Simulation summary

1. fluorinated bixbyite In2O3(111), with 3.4 bridging F per nm², recoil ejection of O from the surface, kick 25° from the outward normal at a random open azimuth to the O atom, which has 3 O-In bonds to the surface and lies 0.63 Å below the highest atom, 1.78 nm² cell at 0 K, one trajectory after a recoil of 7.707 eV: r2SCAN molecular dynamics rise of the O (at 6.69 fs) 0.57 Å, rise of the O (at 13.16 fs) 1.06 Å, rise of the O (at 21.05 fs) 1.53 Å, rise of the O (at 32.16 fs) 2.03 Å, rise of the O (at 47.5 fs) 2.54 Å, rise of the O (at 67.94 fs) 3.02 Å